Calculated properties

1. the reaction CH2CH* → C2H2* + H* on Ru/Si-terminated CsCl-type RuSi(110): optB88-vdW//rev-vdW-DF2 (remark: the same calculation in rev-vdW-DF2 missed its lab check) forward barrier Ea,fwd, referenced to the adsorbed reactant 0.87 eV